Formula; Space group; Theory; Static dielectric constant
Na3OsO4(OH)2; P21/m; r²SCAN and HSE06; 7.9